First-principles data

* Cu$_2$Au$_5$ (space group C2/c): r2SCAN bulk modulus B 150 GPa
* Mg$_4$Te$_3$S (space group Pmm2): r2SCAN bulk modulus B 41 GPa
* Li$_2$TiN$_2$ (space group P$\bar{3}$m1): r2SCAN bulk modulus B 136 GPa
* Ta$_4$NiGa (space group P4/nbm): r2SCAN bulk modulus B 211 GPa
* C14 ScFe2 (space group P63/mmc): r2SCAN bulk modulus B 111 GPa
* cubic rubidium calcium trifluoride: r2SCAN+rVV10 bulk modulus B 58 GPa [lab value: bulk modulus 50.33 GPa (cubic perovskite, 298 K, adiabatic, from single-crystal elastic constants, ultrasonic pulse)]
* Ga1 Na1 Te2 (space group I4/mcm): r2SCAN+rVV10 bulk modulus B 27 GPa
* Y$_3$HfN$_4$ (space group C2/m): r2SCAN bulk modulus B 194 GPa
* Ti$_6$AuIn (space group Pm$\bar{3}$): PBEsol bulk modulus B 134 GPa
* Zr$_3$SiO (space group Cmcm): r2SCAN bulk modulus B 162 GPa
* Zn$_2$SnS$_4$ (space group I$\bar{4}$): r2SCAN bulk modulus B 44 GPa
* MnGa3 (space group P42/mnm): r2SCAN bulk modulus B 81 GPa